DFT results

crystal	symmetry	system	method	remark	result
orthorhombic PdAl2	Pnma	Cd-for-Al substitution (10-fold site), 1 in 16	DFT (r2SCAN)	-	a-axis lattice constant 5.260 Å; b 4.200 Å; lattice parameter c 8.212 Å; average nearest-neighbor distance at the 10-coordinate dopant site 2.789 Å; change in average atomic volume 1.340 %
Nb3CN2	P21	As substituting for N (site 1 of 2), 1 in 8	DFT (r2SCAN)	-	a-axis lattice constant 3.070 Å; b 5.595 Å; lattice parameter c 8.124 Å; average nearest-neighbor distance at the 6-coordinate dopant site 2.441 Å; change in average atomic volume 5.592 %
ZrCo4Au	F-43m	Al substituting for Co, 1 in 16	DFT (r2SCAN)	-	a-axis lattice constant 6.880 Å; average nearest-neighbor distance at the 6-coordinate dopant site 2.461 Å; change in average atomic volume 0.897 %
Fe3Al2Si3	P-1	Sb substituting for Al (15-fold site), 1 in 8	DFT (r2SCAN)	doubtful	a-axis lattice constant 4.603 Å; b 6.335 Å; lattice parameter c 7.464 Å; average nearest-neighbor distance at the 15-coordinate dopant site 2.845 Å; change in average atomic volume 2.846 %
tetragonal K2Mg2AsBi	P4mm	-	DFT (r2SCAN)	-	a-axis lattice constant 4.721 Å; lattice parameter c 8.114 Å
Ti2Ir3Pt3	Pmmm	-	DFT (r2SCAN)	-	a-axis lattice constant 3.877 Å; b 3.925 Å; lattice parameter c 7.668 Å
monoclinic Mn2Fe3Ni5	P2/m	-	DFT (PBEsol)	-	a-axis lattice constant 6.051 Å; b 2.447 Å; lattice parameter c 7.523 Å
triclinic CuHgF5	P-1	-	DFT (PBEsol)	-	a-axis lattice constant 3.792 Å; b 5.339 Å; lattice parameter c 5.476 Å